Computed values

| Crystal | Space group | Theory | Result |
|---|---|---|---|
| Co3AgGeO8 | R-3m, #166 | r²SCAN | mean atomic volume 12.0 A^3/atom |
| W4La12O25Cl10 | P1, #1 | r²SCAN+rVV10 | formation energy -3.27 eV per atom |
| Ba3Ge4 | Cmcm | r²SCAN | bulk modulus K 35 GPa |
| Ba8O(O2)7 | C2/m | HSE | mean atomic volume 17.1 A^3/atom |